## La2InCd in P4/mmm
PET-MAD-S 1.6 (machine-learned potential) results
isotropic shear modulus μ (Hill approximation): 8.68 GPa
E_VRH: 24.47 GPa
stiffness matrix element C11: 45.46 GPa
stiffness matrix element C12: 44.52 GPa
stiffness matrix element C13: 43.71 GPa
stiffness matrix element C33: 54.56 GPa

## Cs2KIrO6 in Fm-3m
MACE-MPA-0+D3(BJ) (machine-learned potential) results
isotropic shear modulus μ (Hill approximation): 18.79 GPa
E_VRH: 49.62 GPa
stiffness matrix element C11: 82.29 GPa
stiffness matrix element C12: 27.88 GPa
stiffness matrix element C44: 14.61 GPa
Poisson's ratio ν_H in the Hill approximation: 0.320

## IrCoNi2Si2 in P4mm
SevenNet-l3i5 (machine-learned potential) results
isotropic shear modulus μ (Hill approximation): 61.66 GPa
E_VRH: 170.1 GPa
stiffness matrix element C11: 268.9 GPa
stiffness matrix element C12: 233.7 GPa
stiffness matrix element C13: 185.3 GPa
stiffness matrix element C33: 366.8 GPa

## HfNbN2 in Pmma
PET-OMat-S (machine-learned potential) results
isotropic shear modulus μ (Hill approximation): 144.7 GPa
E_VRH: 370.5 GPa
Poisson's ratio ν_H in the Hill approximation: 0.280
v_L (polycrystal): 6.564 km s⁻¹
v_t (polycrystal): 3.627 km s⁻¹
Debye temperature derived from elastic moduli: 536.2 K

## In3GaTe2S2 in Cm
rVV10 results
isotropic shear modulus μ (Hill approximation): 11.07 GPa
E_VRH: 28.88 GPa
Γ-point frequency of the computational cell's topmost phonon branch: 271.1 cm^-1
Poisson's ratio ν_H in the Hill approximation: 0.305

## NaLaGeO4 in P4/nmm
PET-OMat-S (machine-learned potential) results
isotropic shear modulus μ (Hill approximation): 61.35 GPa
E_VRH: 156.5 GPa
stiffness matrix element C11: 203.7 GPa
stiffness matrix element C12: 84.16 GPa
stiffness matrix element C13: 73.75 GPa
stiffness matrix element C33: 176.8 GPa

## Mg2LaZnP3 in P63/mmc
PET-MAD-S 1.6 (machine-learned potential) results
isotropic shear modulus μ (Hill approximation): 39.33 GPa
E_VRH: 97.39 GPa
stiffness matrix element C11: 130.8 GPa
stiffness matrix element C12: 35.38 GPa
stiffness matrix element C13: 29.00 GPa
stiffness matrix element C33: 111.8 GPa

## CaAu2SiSTe3 in Cm
PET-OMat-S (machine-learned potential) results
isotropic shear modulus μ (Hill approximation): 9.91 GPa
E_VRH: 27.24 GPa
Poisson's ratio ν_H in the Hill approximation: 0.375
v_L (polycrystal): 2.821 km s⁻¹
v_t (polycrystal): 1.263 km s⁻¹
Debye temperature derived from elastic moduli: 137.6 K

## CaZn3W4O16 in P2
PBEsol results
isotropic shear modulus μ (Hill approximation): 42.72 GPa
E_VRH: 116.2 GPa
Poisson's ratio ν_H in the Hill approximation: 0.360
v_L (polycrystal): 5.123 km s⁻¹
v_t (polycrystal): 2.394 km s⁻¹

## ZrGeO4 in I41/a
PBEsol results
isotropic shear modulus μ (Hill approximation): 92.10 GPa
E_VRH: 242.9 GPa
stiffness matrix element C11: 407.2 GPa
stiffness matrix element C12: 174.8 GPa
stiffness matrix element C13: 136.9 GPa
stiffness matrix element C33: 323.6 GPa

## NaSnH in Ama2
PET-OMAD-S (machine-learned potential) results
isotropic shear modulus μ (Hill approximation): 9.98 GPa
E_VRH: 25.73 GPa
Poisson's ratio ν_H in the Hill approximation: 0.289
v_L (polycrystal): 2.990 km s⁻¹
v_t (polycrystal): 1.630 km s⁻¹
Debye temperature derived from elastic moduli: 196.1 K

## Ga4In2N2Sb3As in P1
PET-OMAD-S (machine-learned potential) results
isotropic shear modulus μ (Hill approximation): 33.88 GPa
E_VRH: 87.28 GPa
Γ-point frequency of the computational cell's topmost phonon branch: 586.8 cm^-1
Ga2InNSb2–Ga2InNAs2 mixing energy (Imm2 endmembers as reference): 9.355 meV/atom
Poisson's ratio ν_H in the Hill approximation: 0.288
v_L (polycrystal): 4.330 km s⁻¹

## Mo2IrRh in P4/mmm
MACE-MPA-0 (machine-learned potential) results
isotropic shear modulus μ (Hill approximation): 172.3 GPa
E_VRH: 436.1 GPa
stiffness matrix element C11: 478.6 GPa
stiffness matrix element C12: 242.6 GPa
stiffness matrix element C13: 202.5 GPa
stiffness matrix element C33: 543.3 GPa

## Cr4NiGaS8 in F-43m
PET-OMat-S (machine-learned potential) results
isotropic shear modulus μ (Hill approximation): 46.44 GPa
E_VRH: 117.1 GPa
stiffness matrix element C11: 137.2 GPa
stiffness matrix element C12: 53.95 GPa
stiffness matrix element C44: 49.96 GPa
Poisson's ratio ν_H in the Hill approximation: 0.261

## PdAl2 in P-62m
MEAM (force field) results
isotropic shear modulus μ (Hill approximation): 43.42 GPa
E_VRH: 117.1 GPa
relative energy vs. the Fm-3m polymorph: -158.0 meV/atom
Poisson's ratio ν_H in the Hill approximation: 0.348
v_L (polycrystal): 5.428 km s⁻¹
v_t (polycrystal): 2.621 km s⁻¹

## GaAl2As2Bi in I-4m2
PET-MAD-S 1.6 (machine-learned potential) results
isotropic shear modulus μ (Hill approximation): 34.36 GPa
E_VRH: 86.03 GPa
stiffness matrix element C11: 104.2 GPa
stiffness matrix element C12: 26.23 GPa
stiffness matrix element C13: 41.98 GPa
stiffness matrix element C33: 91.81 GPa

## LiOsF6 in P312
PBEsol results
isotropic shear modulus μ (Hill approximation): 15.85 GPa
E_VRH: 39.83 GPa
stiffness matrix element C11: 46.88 GPa
stiffness matrix element C12: 15.46 GPa
stiffness matrix element C13: 15.39 GPa
stiffness matrix element C33: 60.54 GPa

## pyrite-type SnN2
PET-OMAD-S (machine-learned potential) results
isotropic shear modulus μ (Hill approximation): 145.7 GPa
E_VRH: 349.9 GPa
stiffness matrix element C11: 394.4 GPa
stiffness matrix element C12: 95.20 GPa
stiffness matrix element C44: 143.1 GPa
Poisson's ratio ν_H in the Hill approximation: 0.201

## TlCdInI6 in P312
MACE-MPA-0 (machine-learned potential) results
isotropic shear modulus μ (Hill approximation): 3.03 GPa
E_VRH: 8.23 GPa
stiffness matrix element C11: 21.04 GPa
stiffness matrix element C12: 12.61 GPa
stiffness matrix element C13: 7.16 GPa
stiffness matrix element C33: 8.01 GPa

## InAlPSb in P3m1
PET-OMat-S (machine-learned potential) results
isotropic shear modulus μ (Hill approximation): 27.32 GPa
E_VRH: 69.72 GPa
stiffness matrix element C11: 90.78 GPa
stiffness matrix element C12: 36.53 GPa
stiffness matrix element C13: 25.25 GPa
stiffness matrix element C33: 111.9 GPa

## SrHfV2O8 in P-3m1
PET-MAD-S 1.6 (machine-learned potential) results
isotropic shear modulus μ (Hill approximation): 27.16 GPa
E_VRH: 72.62 GPa
stiffness matrix element C11: 133.3 GPa
stiffness matrix element C12: 71.73 GPa
stiffness matrix element C13: 41.40 GPa
stiffness matrix element C33: 105.4 GPa

## ordered Sn0.5Si0.5O2 in Cmmm
r2SCAN results
isotropic shear modulus μ (Hill approximation): 141.4 GPa
E_VRH: 359.1 GPa
Poisson's ratio ν_H in the Hill approximation: 0.270
v_L (polycrystal): 8.715 km s⁻¹
v_t (polycrystal): 4.894 km s⁻¹

## Li3Nb3Fe2OsSn3 in Imm2
PBEsol results
isotropic shear modulus μ (Hill approximation): 79.88 GPa
E_VRH: 206.2 GPa
Γ-point frequency of the computational cell's topmost phonon branch: 473.2 cm^-1
LiNbFeSn–LiNbOsSn mixing energy (F-43m endmembers as reference): 5.653 meV/atom
Poisson's ratio ν_H in the Hill approximation: 0.290
v_L (polycrystal): 5.461 km s⁻¹

## Cs3ClBr2 in P-3m1
PBEsol+SOC results
isotropic shear modulus μ (Hill approximation): 5.95 GPa
E_VRH: 15.52 GPa
stiffness matrix element C11: 20.82 GPa
stiffness matrix element C12: 7.73 GPa
stiffness matrix element C13: 11.07 GPa